1. As₂Cl₂Na₃V (Fmm2), at a pressure of 2 GPa: SCAN volume 22.4 Å³/atom
2. BiSe₄V (P6̄m2): PBE+D3(BJ) net magnetic moment 0.16 μB/atom
3. ordered GaP₀.₈As₀.₂ (R3m), +1.5% shear, axes [0001] and [11̄00]: GFN1-xTB (tight binding) energy relative to the unstrained cell 0.525 meV/atom, shear stress 0.491 GPa
4. C₂MoTa (P4/mmm), in the unit cell of TaNbC₂: DFT-PBEsol (remark: without LO-TO splitting) highest zone-center phonon frequency 582 cm-1
5. NiS₄V₂ (C2/m), +3.38% shear, axes [100] and [010]: optB88-vdW density of states within about 0.2 eV of the Fermi level 0.758 states/eV per atom, energy relative to the unstrained cell 2.301 meV/atom, shear stress 1.448 GPa
6. ordered GaSe₀.₅S₀.₅, nanosheet: DFT (LDA) (remark: without LO-TO splitting) highest zone-center phonon frequency 353 cm-1
7. Ga2AlPAs2 (Cm): DFT-PBEsol hole mass (harmonic mean over directions) 0.190 m_e
8. ordered Na₀.₅Li₀.₅Sn₂As₂ (P2/m), (001) plane strained biaxially by +0.8%: PET-OMAD-S (machine-learned potential) volume 24.5 Å³/atom